DFT results

## C12H14Cl4N4O2Pt (space group P-1)
r²SCAN+D3(BJ) results
mean electron effective mass: 2.79 m_e

## TiBi2CaO6 (space group R3)
PBEsol results
mean electron effective mass: 1.39 m_e

## CH4N2Se (space group Pmc21), on the lattice of CH4N2S
TASK results
remark: doubtful: a control may not isolate what it is meant to, or may not be quite as described
mean electron effective mass: 1.50 m_e

## InAlO2 (space group Cm)
TM results
mean electron effective mass: 0.61 m_e

## BaHSeBr (space group P63mc)
AM05 results
remark: doubtful
mean electron effective mass: 0.72 m_e

## montroydite (HgO) (space group Pnma), +1.5% uniaxial strain parallel to [100]
r²SCAN+rVV10 results
mean electron effective mass: 1.24 m_e

## WY6S12 (space group R-3), biaxially strained by -2.4% in the (0001) plane
PBEsol results
mean electron effective mass: 0.61 m_e

## C5H8Se3 (space group C2/c)
r²SCAN+D3(BJ) results
mean electron effective mass: 2.57 m_e